First-principles data

- tetragonal U2Mn3FeGe4 (uranium manganese iron germanide) in P4/nmm, #129: DFT (r2SCAN) atomic volume 18.1 Å³ per atom
- cubic NaRuP3 (sodium ruthenium phosphide) in P2_13, #198: r2SCAN+rVV10 atomic volume 18.0 Å³ per atom